Simulation summary

According to PET-OMat-S (machine-learned potential), NiPd2Pt (space group No. 25) has a G_VRH of 54.80 GPa, a VRH Young's modulus of 149.7 GPa, an isotropic Poisson ratio (VRH) of 0.365, a longitudinal wave velocity of the polycrystalline aggregate of 4.377 km s⁻¹, a polycrystalline transverse sound velocity of 2.015 km s⁻¹ and a θD from elastic constants of 278.2 K. According to PBE, LaO6RbZr2 (space group No. 38) (remark: doubtful) has an average electron effective mass of 0.80 m_e. At the HSE06@PBE level, Br6CaCs2Sn (space group No. 123) (at 2 GPa) shows a calculated band gap of 1.39 eV. According to PBE, CoNiGe2 (space group Pmc21) (-1% biaxial strain in the (100) plane) has a V/N of 13.4 A^3/atom.